Simulation summary

r2SCAN run on Fe2AlSi [P4/mmm] finished: Fe 3d orbital occupancy per atom = 7.2, occupied Fe 3d band center relative to the Fermi level = -1.59 eV, Al 3p orbital occupancy per atom = 2.3, occupied Al 3p band center relative to the Fermi level = -4.27 eV, Si 3p orbital occupancy per atom = 2.8, occupied Si 3p band center relative to the Fermi level = -4.97 eV
r2SCAN+rVV10 run on Ca3AgP [Pnma] finished: Ag 4d orbital occupancy per atom = 9.9, occupied Ag 4d band center relative to the Fermi level = -5.13 eV, P 3p orbital occupancy per atom = 5.0, occupied P 3p band center relative to the Fermi level = -2.63 eV
r2SCAN run on La2CuZn4Si3 [P-4m2] finished: La 5d orbital occupancy per atom = 2.6, occupied La 5d band center relative to the Fermi level = -2.79 eV, La 4f orbital occupancy per atom = 0.2, occupied La 4f band center relative to the Fermi level = -1.99 eV, Cu 3d orbital occupancy per atom = 9.8, occupied Cu 3d band center relative to the Fermi level = -3.05 eV
r2SCAN run on ZnGa4Sn [P6/mmm] finished: Zn 3d orbital occupancy per atom = 10, occupied Zn 3d band center relative to the Fermi level = -7.60 eV, Ga 4s orbital occupancy per atom = 1.2, occupied Ga 4s band center relative to the Fermi level = -5.92 eV, Ga 4p orbital occupancy per atom = 2.1, occupied Ga 4p band center relative to the Fermi level = -4.22 eV
r2SCAN+rVV10 run on BaNd2S4 [Pnma] finished: Ba 5p orbital occupancy per atom = 6.0, occupied Ba 5p band center relative to the valence band maximum = -11.93 eV, Nd 5d orbital occupancy per atom = 1.8, S 3p orbital occupancy per atom = 4.9, occupied S 3p band center relative to the valence band maximum = -1.63 eV
r2SCAN run on RbReF8 [P4/nmm] finished: Rb 4p orbital occupancy per atom = 6.0, occupied Rb 4p band center relative to the valence band maximum = -6.39 eV, Re 5d orbital occupancy per atom = 3.4, occupied Re 5d band center relative to the valence band maximum = -5.35 eV, F 2p orbital occupancy per atom = 5.4, occupied F 2p band center relative to the valence band maximum = -2.17 eV
r2SCAN+U run on CrAsO4 [Imma] finished: O 2p orbital occupancy per atom = 5.0, occupied O 2p band center relative to the valence band maximum = -3.35 eV
r2SCAN+U run on Rb2Y2NpO6 [C2/m] finished: Np 5f orbital occupancy per atom = 3.8, occupied Np 5f band center relative to the valence band maximum = -0.87 eV, O 2p orbital occupancy per atom = 4.9, occupied O 2p band center relative to the valence band maximum = -2.90 eV